{"formula": "monoclinic Ba₂Ca(O₂)₃", "sg": "P2₁/c", "xc": "r2SCAN+rVV10", "atomic volume [Å3/atom]": 15.3}
{"formula": "trigonal Ra₂RuH₆", "sg": "P3̄m1", "xc": "r2SCAN+rVV10", "computed bandgap [eV]": 1.72}